First-principles data

r²SCAN+rVV10 gives the reaction Sn-O + H2O → Sn-OH + H-O of one molecule with one Sn-O bond in amorphous-phase ZnSnO$_{3}$ (at one 2.02 Å bond picked for a low transition state, with the attacked Sn bonded to 5 O, and the leaving O to 1 Zn and 2 Sn at angles of 117° and 141° to the bond, with the molecule beside it, before it reacts) (remark: a learned potential made the glass; other bonds change too) a distance between the attacked Sn and the leaving O of 2.08 Å, a Sn–O distance (attacked atom to the molecule's O) of 2.93 Å, a distance d(O–H) between the molecule's O and the H being transferred of 0.98 Å and an O(leaving)–H(transferred) distance of 2.29 Å.